When cubic Al₈CoNi₃ (Pm3̄m) is calculated with DFT (PBEsol) (remark: doubtful), the excess enthalpy over a mechanical mixture of Fm3̄m CoAl₂ and Fm3̄m NiAl₂ is -2.489 meV per atom.